| Compound | Symmetry | Functional | Remark | Formation energy [eV/atom] | measured |
|---|---|---|---|---|---|
| Co2Si3Ge | Pn-3m | DFT-PBEsol | - | -0.5 | - |
| SbAt3 | R-3 | DFT (LDA) | - | -0.4 | - |
| Sr2TiPd3As4 | P-4m2 | TM | doubtful: it includes the strain energy of another functional's geometry | -0.8 | - |
| Ca2RhN2 | I4/mmm | optB88-vdW | - | -0.8 | - |
| MnFe2Ni3 | P4/mmm | DFT-HSE06 | doubtful: it includes the strain energy of another functional's geometry | 0.0 | - |
| Ca3Sn2O7 | Cmc21 | rSCAN | doubtful: it includes the strain energy of another functional's geometry | -2.7 | - |
| ZrS2 | Fd-3m | MS-B86bl | doubtful: it includes the strain energy of another functional's geometry | -1.5 | ZrS2 (P-3m1): formation enthalpy = -135.3 kcal/mol, or -1.956 eV/atom (298 K) |
| Ga5BN6 | P-62m | RPA@r2SCAN | - | -0.3 | - |
| WPd5Cu4 | P4/mmm | r2SCAN+SOC | doubtful: it includes the strain energy of another functional's geometry | -0.1 | - |
| Ba2DySbS6 | Fm-3m | DFT-PBEsol | - | -1.4 | - |
| Nb3Mo2Ru | Cmmm | DFT-PBEsol | - | -0.2 | - |
| Ag2AuGaF6 | C2/m | DFT-PBEsol | - | -1.5 | - |
| ThPbBr6 | P-31c | MACE-MPA-0 (machine-learned potential) | - | -1.6 | - |
| Cs2RuCl4Br2 | I4/mmm | AM05 | - | -1.4 | - |
| Ge7C | Pmm2 | DFT-PBEsol | - | 0.3 | - |
| Rb2SbSnH | P21/m | PET-OMat-S (machine-learned potential) | - | -0.3 | - |